Calculated properties

At the LC-ωPBE-D3(BJ)/SMD//B3LYP-D4 level, the cleavage of the Si–N bond of the silicon nitride cluster model Si(NH2)2F-NHSiH3 by HF in aqueous solution (1 further explicit water, etchant at 1 mol/L, an alternative to the lowest path found, associative path) (remark: this method missed its lab check; ωB97M-V's Si-N barriers are far below those from measured etch rates) shows an overall free-energy barrier ΔG‡ (25 °C, largest climb from the reactants or any earlier minimum) of 95.4 kJ/mol.
At the LAK on r2SCAN geometries level, a Ga atom (neighbours O at 1.82, 1.86 and 1.91 Å; nearest metal Zn at 2.87 Å; 2.62 Å from the defect) with the most spin in its sphere at an O vacancy holding one H (charge 0; as H on metal; the missing O was bonded to 1 In, 1 Ga and 2 Zn; nearest metals Ga at 1.8 Å, Zn at 2.1 Å, In at 2.4 Å, Zn at 2.6 Å and Ga at 2.6 Å) in InGaZnO4 quenched into the amorphous state at 270 K ps⁻¹ (remark: not checked against measurements; a learned potential made the glass; the isotropic part lacks core polarization; this form is never the stable one in HSE06) shows an isotropic hyperfine coupling a_iso of gallium-69 of 1145 MHz, a smallest-magnitude principal value of the ⁶⁹Ga hyperfine tensor of 1080 MHz, a ⁶⁹Ga hyperfine tensor eigenvalue of second-largest magnitude of 1082 MHz and a largest-magnitude principal value of the ⁶⁹Ga hyperfine tensor of 1273 MHz.
At the transition-state theory on ωB97M-V//r2SCAN+rVV10 level, Ge2H6 adsorbed on H-capped germanium (100)-(2×1) surface, one H on each atom of the dimers (1.28 nm² supercell) (remark: not checked against measurements) shows a log10(k_des/s⁻¹) for molecular desorption at 150 °C of 10.9, a log10(k_des/s⁻¹) for molecular desorption at 250 °C of 11.9, a log10(k_des/s⁻¹) for molecular desorption at 350 °C of 12.5 and a log10(k_des/s⁻¹) for molecular desorption at 450 °C of 12.9.
At the transition-state theory on rev-vdW-DF2//r2SCAN+rVV10 level, the reaction O-HfBr3* + H2O → O-HfBr2(OH)* + HBr (co-reactant's ligand exchange; following O-H* + HfBr4 → O-HfBr3* + HBr; the grafted Hf is bonded to one O and one OH of the surface) on alpha-cristobalite SiO2 (101) surface, single silanol coverage 4.9 /nm² (1.63 nm² surface cell) (remark: r2SCAN+rVV10 missed its lab check on barriers; the products lie above the transition state) shows a log10(rate/s⁻¹) per free site from the gas at 1 Torr, 200 °C of 3.3, a log10(rate/s⁻¹) per free site from the gas at 1 Torr, 300 °C of 3.3, a log10(rate/s⁻¹) per free site from the gas at 1 Torr, 400 °C of 3.3, a log10 of the rate constant in s⁻¹ from the adsorbed state at 100 °C of 2.8, a log10 of the rate constant in s⁻¹ from the adsorbed state at 200 °C of 5.2 and a log10 of the rate constant in s⁻¹ from the adsorbed state at 300 °C of 6.8.
According to transition-state theory on optB88-vdW//r2SCAN+rVV10, the reaction [C5H7O2]* + HfCp(NMe2)3 → NMe2* + [C5H7O2]Hf(C5H5)(NMe2)2* (HfCp(NMe2)3 = (cyclopentadienyl)tris(dimethylamido)hafnium) at a full inhibitor layer of acetylacetone (enol) (bound by Hacac → C5H7O2* + ½ H2; 2.7 per nm²), less one molecule per cell, on bare (111) face of copper (1.48 nm² supercell, gas pressure 10 Pa) (remark: not checked against measurements; an unconfirmed saddle; with estimated vibrations) has an Arrhenius parameter E_a for the rate constant from the adsorbed state at 250 °C of 0.85 eV, a log10 of the rate constant from the adsorbed state in s⁻¹ at 250 °C of 1.6 and a log10 of the forward turnover frequency in s⁻¹ at 250 °C, neglecting the reverse reaction of -1.9.
According to rev-vdW-DF2, RhF6* + H* → RhF5* + HF* on Si-terminated RhSi(011) (MnP-type, b < a < c) (remark: this method missed its lab check; only an estimate, as no saddle converged; further bonds break past the saddle) has an E_TS − E_IS, with the reactants adsorbed separately as the initial state of 1.19 eV.
According to ωB97M-V/SMD//B3LYP-D4, the aqueous cleavage of the Si-O bond of Si(OH)3-OH by F⁻ with NH4⁺ (associative reaction path, 1 M etchant as a preformed complex, 3 added explicit waters) (remark: this method missed its lab check) has an electronic energy of the pre-reaction complex with respect to the separated reactants of -58.8 kJ/mol, an electronic energy ΔE of the first TS (formation of the silicon-fluorine bond) with the isolated reactants as zero of -25.9 kJ/mol, an adduct-intermediate electronic energy measured from the reactants at infinite separation of -50.4 kJ/mol, a relative electronic energy of transition state 2 (Si-O scission and H transfer, separated reactants as zero) of -7.1 kJ/mol and a ΔE_elec of the product complex vs. separated reactants of -41.3 kJ/mol.
According to r2SCAN+rVV10, a free-standing (-111) film of 2 cation layers cut from monoclinic (P21/c) Hf0.5Zr0.5O2 (Hf and Zr in alternate planes, in-plane lattice relaxed, with areas as cut, bare) (remark: not checked against measurements) has an eff. coordination no., cation layer 1 from the higher-vacuum-level side of 6.0 and an eff. coordination no., cation layer 2 from the higher-vacuum-level side of 6.0.
According to r2SCAN, V_Ru on the Ru/Si-terminated (211) surface of CsCl-type RuSi (ideal truncation of the bulk crystal) (remark: not checked against measurements; a lower path may exist; may include the magnetism of the slab's underside; uses lower magnetic states in which it wasn't relaxed; this ideal face wouldn't be stable in equilibrium) has an imaginary frequency at the top of the migration barrier across [01-1], given as a positive number of 2.5 THz.
According to RPBE on rev-vdW-DF2 geometries, single potassium adatom on suspended monolayer TaS2 (1H polytype) without defects (remark: the same calculation in r2SCAN+rVV10 missed its lab check) has an E_bind at the most favourable binding site, free-atom reference, positive when bound of 3.00 eV and an E_TS (through-sheet penetration, free atom = 0) of 5.19 eV.
According to r2SCAN+rVV10, an antiparallel bilayer of PtSe2 in AbC AcB stacking (sites lettered from the bottom, anions in capitals, doped by two symmetric gates, carriers at 300 K, atoms held fixed) (remark: not checked against measurements) has a carrier fraction in layer 1 (counted from the bottom) at 0.3×10¹³ cm⁻² electron doping of 0.45, a carrier fraction in layer 2 (counted from the bottom) at 0.3×10¹³ cm⁻² electron doping of 0.55, a carrier fraction in layer 1 (counted from the bottom) at 1×10¹³ cm⁻² electron doping of 0.45, a carrier fraction in layer 2 (counted from the bottom) at 1×10¹³ cm⁻² electron doping of 0.55, a carrier fraction in layer 1 (counted from the bottom) at 3×10¹³ cm⁻² electron doping of 0.45 and a carrier fraction in layer 2 (counted from the bottom) at 3×10¹³ cm⁻² electron doping of 0.55.
According to rev-vdW-DF2, the reaction TiCl* → Ti* + Cl* on Si-terminated C54-TiSi2(111) precovered with 8.8 Si per nm² (surface cell area 1.36 nm²) (remark: this method puts whole depositions too far uphill) has a reaction energy with each species adsorbed separately of 0.84 eV.
According to r2SCAN-D4//ωB97X-D3(BJ), the reaction Mn2(CO)10(g) → 2 Mn(CO)5(g) (remark: not checked against measurements) has a bond dissociation energy D_0 of 1.65 eV.
According to r2SCAN-D4//ωB97X-D3(BJ), the gas-phase dissociative electron attachment e⁻ + Zn(OiPr)2 → Zn(OiPr) + OiPr⁻ (remark: not checked against measurements) has a thermochemical onset at 0 K of 1.81 eV.
According to harmonic transition-state theory on RPBE//rev-vdW-DF2, the reaction SiH2I2* → SiHI2* + H* on Si-terminated hexagonal MoSi2(10-11) (remark: the saddle is mainly another motion than the bond's breaking; further bonds break past the saddle) has a base-10 logarithm of the reactive sticking coefficient at 300 °C of -9.6.
At the CCSD(T)//ωB97X-D3(BJ) level, electron-impact cracking of RuO2Br2 gas to RuOBr2⁺ + O + 2e⁻ (remark: not checked against measurements; some of this molecule's thresholds have a large triples correction) shows a thermochemical onset at 0 K of 13.42 eV.
At the rev-vdW-DF2 level, surface decomposition of SiF3CH3* to SiF2CH3* + F* on the Si termination of NiSi2(111) shows a d_TS(Si-F), breaking bond of 1.79 angstrom, a ν‡ (magnitude of the imaginary frequency, fixed slab) of 102 cm⁻¹, a total net Bader charge of the adsorbed species in the TS geometry of -0.41 e and a zero-point energy contribution to the forward activation barrier of -0.04 eV.
At the one-shot HSE06 on r2SCAN+rVV10 orbitals and geometries level, an unsupported (111) nanosheet comprising 3 cationic layers of m-ZrO2 (P21/c) (relaxed in-plane lattice parameters, as-cut surface areas, clean surfaces) (remark: not checked against measurements; the k-mesh can miss a band edge) shows an IP (average of both sides) of 7.96 eV, an EA (average of both surfaces) of 2.38 eV and a calculated E_g (counting any surface states) of 5.6 eV.
According to harmonic transition-state theory on optB88-vdW//rev-vdW-DF2, SiF3N(CH3)2* → N(CH3)2* + SiF3* on Si-terminated IrSi(011) (lattice parameters b < a < c) (remark: the same calculation in rev-vdW-DF2 missed its lab check on barriers) has a log10(k_f/s⁻¹) at 200 °C of 9.3, a log10(k_f/s⁻¹) at 300 °C of 9.8, a log10(k_f/s⁻¹) at 400 °C of 10.1, a log₁₀(k_−1/s⁻¹), reverse step, per site with θ = 1 for each reacting adsorbate, T = 300 °C of 1.2 and a base-10 logarithm of the reactive sticking coefficient at 300 °C of -0.4.
According to ωB97M-V/SMD//B3LYP-D4 with no outer waters, the aqueous equilibrium [Co(H2O)6]²⁺ + P2O7⁴⁻ ⇌ [Co(P2O7)(H2O)4]²⁻ + 2 H2O (ligand, in any protonation state: pyrophosphate) (remark: this method missed its lab check; the method's mean absolute error on like measurements is 8.1 log units) has a base-10 logarithm of the binding constant K at 25 °C of 27.2 and a ΔG° of reaction at 25 °C of -155.1 kJ/mol.
According to a collision-limit estimate on CCSD(T)//PBE0-D3(BJ) with Lindemann falloff, the gas-phase reaction PtF3 → PtF2 + F (remark: not checked against measurements; spin-orbit coupling is treated only roughly) has a log k upper limit (base 10, k in s⁻¹) at 300 °C and 100 Pa N2 of -6.6.
At the ωB97M-V//ωB97X-D3(BJ) level, gaseous ZrCl4(NH3) (name: amminetetrachlorozirconium) shows a ΔE_relax (cation, neutral geometry → cation geometry) of -1.13 eV and an anion relaxation energy (E_relaxed − E_neutral geometry) of -0.51 eV.
According to HSE06, Mn on Al's site in alpha-Al2O3 in R-3c (in its lowest form at each charge) (remark: the supercell may bias an open shell's anisotropy; not checked against measurements) has a linear strain dependence of the formation energy under in-plane biaxial tension on (001), defect charge -1, Fermi level pinned at the valence band edge of -318 meV/% and a formation energy strain slope, uniaxial tension ∥ [100], q = -1, E_F − E_VBM = 0 of -111 meV/%.
According to ωB97M-V/SMD//B3LYP-D4, NH4⁺-assisted cleavage by F⁻ of the Si–Ge bond in a SiH2(GeH3)-GeH3 cluster representing SiGe in water (with 3 extra waters treated explicitly, 1 mol L⁻¹ preassembled etchant, direct pathway involving no adduct) (remark: this method missed its lab check) has an electronic energy of the pre-reaction complex with respect to the separated reactants of -27.3 kJ/mol, an electronic energy of the first intermediate relative to the separated reactants (with the bond broken and a new group on the center) of 13.9 kJ/mol, an INT2 electronic energy relative to infinitely separated reactants (bond broken, new substituent on the central atom) of 12.7 kJ/mol, a third-step (H transfer) transition-state electronic energy relative to the reactants at infinite separation of 36.1 kJ/mol and a ΔE_elec of the product complex vs. separated reactants of -69.9 kJ/mol.